Simulation summary

- ZnIn2S4 in P63mc: r²SCAN and r²SCAN+rVV10 static dielectric constant 11.9
- In(NH3)(NH2)F2 in P21/c: r²SCAN and r²SCAN+rVV10 static dielectric constant 5.8